HSE06 ΔSCF on r²SCAN geometries gives an In atom (with a share of the trapped electrons; neighbours O at 2.17, 2.18, 2.22 and 2.25 Å; nearest metal In at 2.94 Å; 3.19 Å from the defect) at interstitial H (charge -1; as a hydroxyl; nearest metals Zn at 2.2 Å, Ga at 2.2 Å, Ga at 2.6 Å, Zn at 2.8 Å and In at 3.1 Å) in amorphous InGaZnO4 (remark: not checked against measurements; a learned potential made the glass; metals trap two of the electrons, and in HSE06 such forms are almost never as stable as charge +1; includes a lasting rearrangement of the glass; without the cell's charged background, about 0.2 eV higher per unit of positive charge) a ΔBE(In 3d) relative to the In mean in the defect-free film of -0.10 eV.